With r²SCAN, we obtain for a Ni_Pt center in CoPtGe₄ [No. 166] (1 in 4) a cell length a of 4.051 angstrom, a c-axis length of 20.24 angstrom, an average nearest-neighbor distance at the 8-coordinate dopant site of 2.481 angstrom and a relative change in volume per atom of -2.159 %.